Simulation summary

Q: What does DFT (LDA) give for a 2D form of Sb2SeTe2 (biaxial in-plane strain ε = +3.6%) (remark: doubtful)?
A: The IP is 5.36 eV.

Q: What does DFT-PBE give for a 2D form of BiSb3S6 (+2% in-plane uniaxial strain perpendicular to the shortest lattice vector) (remark: doubtful)?
A: The IP is 5.42 eV.

Task: estimate the PW91 result for a 2D form of PtSSe (biaxial in-plane strain ε = +2%) (remark: doubtful).
Answer: IP 6.37 eV

Q: What does rSCAN give for a sheet of GaSe?
A: The IP is 6.11 eV.

Task: estimate the DFT-PBE result for a 2D form of MoS2.
Answer: IP 5.92 eV

Task: estimate the DFT-r2SCAN result for a 2D form of ScTeCl (biaxial in-plane strain ε = +3%) (remark: doubtful).
Answer: IP 5.30 eV

Task: estimate the DFT-PBE result for a sheet of Ge2SbAlS5 (remark: doubtful).
Answer: IP 4.83 eV

Task: estimate the HSEsol result for a 2D form of Ti3SnSe8 (biaxial in-plane strain ε = +1%) (remark: doubtful: the run may have ended in a false, metastable or unconverged electronic or spin state).
Answer: IP 5.83 eV

Task: estimate the HSE06@PBE result for a 2D form of GeSe (cell parameters taken from GeS).
Answer: IP 4.40 eV

Task: estimate the DFT-HSE06 result for a sheet of ZrTiSn2S8.
Answer: IP 7.17 eV

Q: What does DFT-PBEsol give for a 2D form of InBiNb2S4Se4 (remark: doubtful)?
A: The IP is 5.73 eV.

Task: estimate the DFT-PBE result for a sheet of In2TaNbP4I4 (remark: doubtful).
Answer: IP 5.50 eV

Q: What does DFT-PBE give for a 2D form of WS2 (biaxial in-plane strain ε = +1%)?
A: The IP is 5.68 eV.

Task: estimate the rev-vdW-DF2 result for a 2D form of SnGePCl (biaxial in-plane strain ε = +1.5%).
Answer: IP 6.03 eV

Q: What does MS2 give for a 2D form of WMoSe4?
A: The IP is 5.36 eV.

Task: estimate the DFT-PBE result for a 2D form of HfTiO6 (remark: doubtful).
Answer: IP 8.01 eV